| Formula | Symmetry | System | Functional | Remark | Total spin magnetic moment of the cell [μB] | Maximum local spin moment [μB] |
|---|---|---|---|---|---|---|
| Sr3Al2O6 | I4/mmm, No. 139 | P on the O site (P_O) (next to 2 Al), sublattice concentration 1/24 | HLE17 | - | 1 | 0.428 |
| rhombohedral BiFeO3 | R3c | P substituting for Bi, 1 in 8 | GGA-PBEsol | - | 0.000 | 3.556 |
| HfTi2VO8 | Cm, No. 8 | neutral O monovacancy (v_O) (site 8 of 8), 36-atom supercell | r²SCAN+D3(BJ) | - | 5 | 1.448 |
| Te4O9 | R-3, No. 148 | Ag on the Te site (Ag_Te) (6-fold site), sublattice concentration 1/8 | MS2 | doubtful: the moment doesn't fit the electron count, so bands are partly filled on this k-mesh | 0.556 | 0.041 |
| La6IrO12 | R-3, No. 148 | neutral O monovacancy (V_O) (next to 4 La), 38-atom supercell | r²SCAN | - | 4 | 1.017 |
| CaB4O7 | Pmn21 | Cd substituting for B (site 2 of 2), 1 in 16 | TASK | - | 1 | 0.568 |
| Mg3Nb6O11 | P-3m1 | Co substituting for Nb, 1 in 12 | r²SCAN | - | 2 | 2.058 |
| CsMnF4 | P4/n | Zn substituting for Mn, 1 in 4 | GGA-PBEsol | - | 11 | 3.138 |
| RbCrC2O6 | R-3, No. 148 | Si on the C site (Si_C), sublattice concentration 1/8 | r²SCAN+rVV10 | - | 12 | 2.607 |
| TlIn4I5 | Immm, No. 71 | neutral I monovacancy (V_I) (site 1 of 3), 30-atom supercell | GGA-PBEsol | doubtful: the moment doesn't fit the electron count, so bands are partly filled on this k-mesh | 0.667 | 0.043 |
| ordered In0.25Al0.75P0.25As0.75 | P3m1, No. 156 | neutral As monovacancy (V_As) (site 2 of 3), 32-atom supercell | r²SCAN | doubtful: the moment doesn't fit the electron count, so bands are partly filled on this k-mesh | 0.779 | 0.083 |
| CaSeO3 | P21/c | Sb substituting for Se, 1 in 8 | TM | - | 1 | 0.229 |
| BaRhO6I | P312, No. 149 | neutral native Rh interstitial (Rh_i), 27-atom supercell | r²SCAN | - | 1 | 0.474 |
| Co3CuN | Pm-3m | neutral N vacancy, 35-atom cell | HSE | - | 36.94 | 1.877 |
| MgNi4O8 | R-3m, No. 166 | Se on the O site (Se_O) (3-fold site), sublattice concentration 1/16 | SCAN | not the ground state | 4 | 1.680 |
| cubic BaF2 | Fm-3m, No. 225 | Lu on the Ba site (Lu_Ba), sublattice concentration 1/8 | DFT-LDA | doubtful | 0.113 | 0.002 |
| Na4CoO4 | P-1, No. 2 | neutral Na monovacancy (V_Na) (site 3 of 4), 36-atom supercell | r²SCAN+rVV10 | not the ground state | 19 | 3.072 |
| NiRe2O8 | P-3m1, No. 164 | neutral Re monovacancy (V_Re), 33-atom supercell | r²SCAN | - | 7 | 1.710 |
| wurtzite GaN | P63mc, No. 186 | Ti on the Ga site (Ti_Ga), sublattice concentration 1/24 | GGA-PBEsol | doubtful: the k-mesh, or the interpolation on it, may be too coarse | 0.481 | 0.340 |
| CaCuPtO4 | Imma | Ag substituting for Cu, 1 in 4 | r²SCAN | doubtful: the moment doesn't fit the electron count, so bands are partly filled on this k-mesh | 3.332 | 0.618 |
| Bi2Se3O10 | C2/c, No. 15 | Mn on the Se site (Mn_Se) (3-fold site), sublattice concentration 1/6 | GGA-PBEsol | - | 3 | 2.325 |
| Ba4PBiO | I4mm, No. 107 | neutral P monovacancy (V_P), 35-atom supercell | DD-RSH-CAM | - | 1 | 0.014 |
| Hg3As2Cl2 | P-1, No. 2 | neutral Cl monovacancy (V_Cl), 35-atom supercell | DFT-LDA | doubtful | 0.056 | 0.053 |
| Ba2FeNbO6 | Fm-3m, No. 225 | neutral Fe monovacancy (V_Fe), 40-atom supercell | LAK | not the ground state | 14.09 | 3.857 |